Simulation summary

When rearranged F-containing amorphous HfO2 after adsorption of 0.8 HF/nm² (1.20 nm² surface cell) is calculated with r²SCAN+rVV10 (remark: from a provisional projection; one patch of a glass that a learned potential made), the ICOHP before modification, averaged over the intact back bonds to the F and O neighbors of surface Hf that goes on to bind 1 added F is -5.14 eV and the ⟨ICOHP⟩ after modification (intact back bonds to F and O, surface Hf with 1 added F) is -4.42 eV.
We ran r²SCAN+rVV10 on fluorinated α-Al2O3(0001), with 15.3 bridging F per nm², after replacing 0.7 O per nm² by 2 F each (1.37 nm² cell) (remark: a rebuilt layer, which a real surface needn't reach; from a provisional projection) and found that its ICOHP before modification, averaged over the intact back bonds to the F and O neighbors of surface Al that goes on to bind 1 added F is -4.71 eV and its ⟨ICOHP⟩ after modification (intact back bonds to F and O, surface Al with 1 added F) is -5.05 eV.